When hexagonal SrNiO3 (P63/mmc) (at 9 GPa) is calculated with HSE06, the volumetric strain is -7.123 %.